First-principles data

transition-state theory on r²SCAN+rVV10 gives the reaction ethanedithiol → C2H5S2* + H* (by S-H scission, opening one of the surface's Si-O bonds; ethanedithiol = 1,2-ethanedithiol) on methylated a-SiO2 slab modeling SiOCH, bearing 2.8 Si-CH3 groups and 1.4 OH groups per nm² (1.45 nm² cell, gas at 10 Pa) (remark: this method missed its lab check on sticking probabilities; one patch of a glass that a learned potential made; the slab may have a lower form) a Arrhenius activation energy of the reaction from the adsorbed state (250 °C) of 1.38 eV, a log10 of the prefactor of the reaction from the adsorbed state in s⁻¹ (250 °C) of 11.8, a log10 of the rate constant of the reaction from the adsorbed state in s⁻¹ (250 °C) of -1.5, a log10 of the reverse rate constant in s⁻¹ (250 °C) of 4.2 and a log10 of the forward rate per site in s⁻¹, ignoring the reverse reaction (250 °C) of -6.9.